First-principles data

Task: estimate the LAK on r²SCAN geometries result for an In atom (bonded to 5 O and 1 H; to 6 O without the defect; 2.27 Å from the defect) at an O vacancy holding two H (charge +2; as one H on metal and a hydroxyl; the missing O was bonded to 2 In and 1 Ga; nearest metals Ga at 1.9 Å, In at 2.0 Å, In at 2.3 Å, Ga at 3.3 Å and Zn at 3.6 Å) in amorphous InGaZnO4 (cooled at 3 K/ps) (remark: such values missed their lab check, which had only other elements; a learned potential made the glass).
Answer: quadrupole coupling C_Q of ¹¹⁵In 253 MHz